Simulation summary

According to DFT (LDA), Sn3Hg2PbS6 (P-31m) (remark: doubtful: the cell and its end members may not have kept one structure) has a formation energy referenced to the P3̄m1 phases of SnHgS₂ and SnPbS₂ of 14.78 meV/atom.

According to PET-MAD-S 1.6 (machine-learned potential), Sn₃HgPb₂S₆ (P3̄1m, #162) (remark: doubtful: the cell and its end members may not have kept one structure) has a formation energy referenced to the P3̄m1 phases of SnHgS₂ and SnPbS₂ of 57.21 meV/atom.